Calculated properties

1. ZrV2B4 (Immm): r2SCAN ΔH_f -0.85 eV atom⁻¹
2. C12H9ClN2O4 (P-1): r²SCAN+rVV10 ΔH_f -0.06 eV atom⁻¹
3. CuGa2Se4 (P-42m): r2SCAN ΔH_f -0.54 eV atom⁻¹
4. PtPBr2 (Cm): r²SCAN+rVV10 ΔH_f -0.46 eV atom⁻¹
5. V2P5 (Pnma): r2SCAN ΔH_f -0.52 eV atom⁻¹
6. Ca2Mg5P3N2 (I4/mmm): r2SCAN ΔH_f -1.00 eV atom⁻¹
7. SrYGa (Pnma): r2SCAN ΔH_f -0.44 eV atom⁻¹
8. CsCrP2Se7 (C2): r²SCAN+rVV10 ΔH_f -0.55 eV atom⁻¹
9. KCu3Se2 (C2/m): r2SCAN ΔH_f -0.52 eV atom⁻¹
10. Mg2Zn3Al (Fmmm): r2SCAN ΔH_f -0.05 eV atom⁻¹
11. Y7Fe2Te2 (Imm2): r2SCAN ΔH_f -0.53 eV atom⁻¹
12. BaCaAgAu (Amm2): r2SCAN ΔH_f -0.51 eV atom⁻¹